GGA-PBEsol predicts that NiWHf2 in #123 has a heat of formation of -0.17 eV/atom.
HSE predicts that SnAlZr6 in #123 has a calculated energy gap of 0.00 eV.
HSE predicts that L21 GaFe2Mn in #225 (remark: not the ground state; doubtful) has a cell volume per atom of 14.2 Å^3/atom.
EAM (force field) predicts that δ-Al3Ni2 has an ω_max(Γ) of the simulation cell of 316.2 1/cm.